We ran r²SCAN molecular dynamics on one impact of a neutral 15 eV Ar atom on bare Ru(0001) surface (normal incidence, aimed 0.1 Å from the center of the widest gap in the top layer, impact parameters 1.46 and 1.58 Å to two top-layer Ru atoms, slab temperature 0 K, depth measured from the topmost host atom (negative above it)) (remark: one trajectory, not a mean) and found that its projectile depth position (t = 56.7 fs) is -0.89 Å, its projectile depth position (t = 76 fs) is -1.54 Å, its projectile depth position (t = 91.2 fs) is -2.20 Å, its projectile depth position (t = 105.4 fs) is -2.85 Å, its projectile depth position (t = 119.4 fs) is -3.50 Å and its projectile depth position (t = 133.4 fs) is -4.15 Å.
When Mg on Mo's site in free-standing monolayer 2H-MoS2 is calculated with rev-vdW-DF2 (remark: a lower bound, as the guest's own compounds aren't counted; not checked against measurements), the E^f[D^0] at the Mo-rich limit, with hcp Mg as the Mg reservoir is 3.64 eV and the E^f[D^0] at the S-rich limit, with hcp Mg as the Mg reservoir is 0.96 eV.